DFT results

bare molybdenum(110), reaction C2H5S* → C2H5* + S* at a full inhibitor layer of diethyl sulfide (bound by Et2S → C2H5S* + C2H5*; 2.6 per nm²), surface cell area 1.54 nm² by r2SCAN+rVV10 (remark: other bonds change too; the reference surface relaxed to a lower form) => Bader charge of the reacting Mo atom at the transition state 0.29 e, Bader charge of the reacting C atom at the transition state -0.20 e, Bader charge of the reacting S atom at the transition state -0.77 e
bare W(110), reaction MoCl5 → MoCl4* + Cl* at a full inhibitor layer of C6H6 (bound by C6H6 → C6H5* + ½ H2; 2.7 per nm²), 1.48 nm² cell by r2SCAN+rVV10 (remark: the inhibitors move aside, over an unknown barrier) => Bader charge of the reacting Mo atom at the transition state 1.37 e, Bader charge of the reacting Cl atom at the transition state -0.61 e
a-Al2O3 (7.2 OH/nm²) after the reaction O-H* + Mo(NtBu)2(NMe2)2 → O-Mo(NtBu)2(NMe2)* + HNMe2, reaction Mo(NtBu)2(NMe2)* + H2 → MoH(NtBu)(NHtBu)(NMe2)*, surface cell area 2.22 nm² by r2SCAN+rVV10 (remark: one patch of a glass that a learned potential made; the precursor's own reaction is doubtful; the slab has a lower form) => Bader charge of the reacting Mo atom at the transition state 2.35 e, Bader charge of the reacting N atom at the transition state -1.08 e